{"formula": "FeCr3S4", "sg": "I-42m", "case": "in the Cu3FeS4 lattice", "xc": "r²SCAN", "DOS within ~0.2 eV of EF [states/eV per atom]": 0.767, "degree of spin polarisation around EF [%]": 37.88, "maximum local spin moment [μB]": 3.466}